First-principles data

Q: What does r2SCAN meta-GGA give for Zr3C2Sb2 [#166]?
A: The formation energy is -0.81 eV atom⁻¹.

Task: estimate the r2SCAN meta-GGA result for Li5Zn2N3 [#166].
Answer: mean atomic volume 9.9 Å^3/atom